First-principles data

[GGA-PBEsol] CaRu2SO5 (space group Cm) (remark: doubtful: the cell and its end members may not have kept one structure): ΔE_mix vs. P-31m CaRu2O6 and P-31m CaRu2S6 = 70.02 meV/atom